We ran AM05 on zinc-blende ZnS (F-43m) (+1% uniaxial strain along [111]) and found that its energy relative to the unstrained cell is 0.644 meV/atom and its uniaxial stress, positive in tension is 1.010 GPa.